DFT results

formula & space group & functional & remark & result \\
\hline
Y3LuAs2SbBi & Pm, monoclinic & PET-OMat-S (machine-learned potential) & - & modulus of rigidity (Hill average) 37.12 GPa; E_VRH 93.42 GPa; highest phonon frequency at q = 0 for the cell used in the calculation 179.7 cm-1; energy relative to the composition-weighted average of Lu4As2SbBi and Y4As2SbBi in their P2/m forms 2.095 meV atom⁻¹; VRH Poisson's ratio 0.258; longitudinal sound speed in the polycrystalline material 4.027 km s⁻¹ \\
La2Rh2Au & P4/mbm & SevenNet-l3i5 (machine-learned potential) & - & modulus of rigidity (Hill average) 15.48 GPa; E_VRH 43.82 GPa; elastic tensor component C11 107.0 GPa; elastic tensor component C12 80.75 GPa; elastic tensor component C13 72.77 GPa; elastic tensor component C33 112.8 GPa \\
AgInZrTe3 & P21/m, monoclinic & PET-OMat-S (machine-learned potential) & - & modulus of rigidity (Hill average) 11.60 GPa; E_VRH 29.94 GPa; VRH Poisson's ratio 0.291; longitudinal sound speed in the polycrystalline material 2.490 km s⁻¹; transverse wave speed c_T in a polycrystalline solid 1.353 km s⁻¹; Debye temperature Θ_D from the average sound velocity 143.9 K \\
Sn6Si5C & Cm, monoclinic & PET-OMat-S (machine-learned potential) & - & modulus of rigidity (Hill average) 34.16 GPa; E_VRH 85.89 GPa; VRH Poisson's ratio 0.257; Vickers hardness predicted by an empirical model 5.158 GPa; longitudinal sound speed in the polycrystalline material 4.734 km s⁻¹; transverse wave speed c_T in a polycrystalline solid 2.706 km s⁻¹ \\
Ca2MgTl4Al2 & C2/m & MACE-MPA-0 (machine-learned potential) & - & modulus of rigidity (Hill average) 11.11 GPa; E_VRH 29.96 GPa; highest phonon frequency at q = 0 for the cell used in the calculation 197.9 cm-1; VRH Poisson's ratio 0.348; longitudinal sound speed in the polycrystalline material 2.639 km s⁻¹; transverse wave speed c_T in a polycrystalline solid 1.275 km s⁻¹ \\
Ca3FeO & Pm-3m, cubic & PET-OMat-S (machine-learned potential) & - & modulus of rigidity (Hill average) 26.48 GPa; E_VRH 65.12 GPa; elastic tensor component C11 65.87 GPa; elastic tensor component C12 27.28 GPa; elastic tensor component C44 32.73 GPa; VRH Poisson's ratio 0.230 \\
Mg5VO6 & C2/m & MACE-MPA-0 (machine-learned potential) & - & modulus of rigidity (Hill average) 96.77 GPa; E_VRH 237.7 GPa; VRH Poisson's ratio 0.228; longitudinal sound speed in the polycrystalline material 8.586 km s⁻¹; transverse wave speed c_T in a polycrystalline solid 5.096 km s⁻¹; Debye temperature Θ_D from the average sound velocity 780.6 K \\
Mn8Co4SiGe3 & P-43m, cubic & PET-OMat-S (machine-learned potential) & - & modulus of rigidity (Hill average) 95.80 GPa; E_VRH 249.0 GPa; highest phonon frequency at q = 0 for the cell used in the calculation 333.7 cm-1; energy relative to the composition-weighted average of Mn2CoGe and Mn2CoSi in their F-43m forms 2.221 meV atom⁻¹; VRH Poisson's ratio 0.299; longitudinal sound speed in the polycrystalline material 6.381 km s⁻¹ \\
NiPdIr4Si4 & C2/m, monoclinic & SevenNet-l3i5 (machine-learned potential) & - & modulus of rigidity (Hill average) 38.71 GPa; E_VRH 108.6 GPa; highest phonon frequency at q = 0 for the cell used in the calculation 408.1 cm-1; energy relative to the composition-weighted average of NiIr2Si2 and PdIr2Si2 in their P-3m1 forms 17.35 meV atom⁻¹; VRH Poisson's ratio 0.403; longitudinal sound speed in the polycrystalline material 4.452 km s⁻¹ \\
Ga2BiSbO8 & Cmmm, orthorhombic & GGA-PBEsol & - & modulus of rigidity (Hill average) 85.86 GPa; E_VRH 222.2 GPa; VRH Poisson's ratio 0.294; longitudinal sound speed in the polycrystalline material 6.347 km s⁻¹; transverse wave speed c_T in a polycrystalline solid 3.430 km s⁻¹; Debye temperature Θ_D from the average sound velocity 507.3 K \\
NiAg3Cu2Al8 & Pm, monoclinic & SevenNet-0 (machine-learned potential) & doubtful: it relaxed to a cell whose proportions differ from the given one's by over 8% & modulus of rigidity (Hill average) 11.56 GPa; E_VRH 32.56 GPa; highest phonon frequency at q = 0 for the cell used in the calculation 349.1 cm-1; energy relative to the composition-weighted average of Ag2CuAl4 and Ni2CuAl4 in their R3m forms 0.028 meV atom⁻¹; VRH Poisson's ratio 0.408; longitudinal sound speed in the polycrystalline material 3.688 km s⁻¹ \\
NaMg2AlSeS3 & Cm, monoclinic & GGA-PBEsol & - & modulus of rigidity (Hill average) 13.15 GPa; E_VRH 35.82 GPa; highest phonon frequency at q = 0 for the cell used in the calculation 436.8 cm-1; energy relative to the composition-weighted average of NaMg2AlS4 and NaMg2AlSe4 in their I-42m forms 2.142 meV atom⁻¹; VRH Poisson's ratio 0.362; longitudinal sound speed in the polycrystalline material 4.985 km s⁻¹ \\